Compound, Space group, Case, Functional, Remark, Result
wurtzite GaN, "P63mc, #186", "Au interstitial (Au_i), charge +2, spin 1/2, about Cs symmetry, nucleus: N with 4 Ga at 1.92 to 1.95 Å, 2.91 Å from the atom with the most spin, mean of 2 alike", DD-PBE0 on HSE06 geometries, "the sign means little, as η is near 1", ¹⁴N nuclear quadrupole coupling constant 0.45 MHz
wurtzite AlN, P63mc, "Y on Al's site next to a vacancy of Al, charge -1, spin 1, about Cs symmetry, nucleus: N with 4 Al at 1.88 to 1.89 Å, 2.89 Å from the atom with the most spin, mean of 2 alike", r2SCAN on HSE06 geometries, -, ¹⁴N nuclear quadrupole coupling constant -0.08 MHz; ∫(ρ↑ − ρ↓) dV over the atom's Voronoi cell 0.033 electrons
h-BN, P63/mmc, "O on N's site next to O on N's site, at the measured lattice, charge -1, spin 1/2, about C1 symmetry, nucleus: N with 3 B at 1.40 to 1.45 Å, 2.39 Å from the atom with the most spin", HSE06 hybrid DFT, "the sign means little, as η is near 1", ¹⁴N nuclear quadrupole coupling constant -0.58 MHz; quadrupolar asymmetry parameter η_Q 0.99
monoclinic ZrO2, P21/c, "N on O's site next to Y on Zr's site, charge +1, spin 1/2, on the O site with 3 Zr at a mean 2.09 Å, about C1 symmetry, nucleus: N with 1 O at 1.38 Å, 2 Zr at 2.17 to 2.28 Å and 1 Y at 3.02 Å, part of the defect and with the most spin", r2SCAN on HSE06 geometries, -, ¹⁴N nuclear quadrupole coupling constant -6.80 MHz; ∫(ρ↑ − ρ↓) dV over the atom's Voronoi cell 0.760 electrons
β-Si3N4, -, "Os substituting for Si (Os_Si), charge +1, spin 1/2, about Cs symmetry, nucleus: N with 2 Si at 1.73 to 1.75 Å and 1 Os at 1.88 Å, 1.88 Å from the atom with the most spin, mean of 2 alike", HSE06 hybrid DFT, "the sign means little, as η is near 1", ¹⁴N nuclear quadrupole coupling constant -1.54 MHz; quadrupolar asymmetry parameter η_Q 0.94
beta-SiC, -, "N substituting for C neighboring a Si vacancy (N_C–V_Si), 3C polytype, charge -1, spin 1, about C3v symmetry, nucleus: N with 3 Si at 1.77 Å, part of the defect, 3.43 Å from the atom with the most spin", r2SCAN on HSE06 geometries, -, ¹⁴N nuclear quadrupole coupling constant -2.81 MHz; ∫(ρ↑ − ρ↓) dV over the atom's Voronoi cell 0.003 electrons
InGaZnO4, P2/m, "N on O's site next to N on O's site, Ga and Zn ordered in rows, charge +1, spin 1/2, on the O site with 2 Ga and 2 Zn at a mean 1.99 Å and the O site with 2 Ga and 2 Zn at a mean 1.99 Å, about C2h symmetry, nucleus: N with 1 N at 1.39 Å, 1 Ga at 1.85 Å and 2 Zn at 2.27 to 2.29 Å, part of the defect and with the most spin, mean of 2 alike", DD-PBE0 on HSE06 geometries, "the sign means little, as η is near 1", ¹⁴N nuclear quadrupole coupling constant -3.33 MHz
C-type Y2O3, -, "N substituting for O neighboring an Y vacancy (N_O–V_Y), charge -1, spin 1/2, on the Y site with 6 O at a mean 2.28 Å, about C1 symmetry, nucleus: N with 1 O at 1.38 Å and 2 Y at 2.41 to 2.55 Å, part of the defect and with the most spin", r2SCAN on HSE06 geometries, this charge is never the stable one, ¹⁴N nuclear quadrupole coupling constant -6.96 MHz; ∫(ρ↑ − ρ↓) dV over the atom's Voronoi cell 0.722 electrons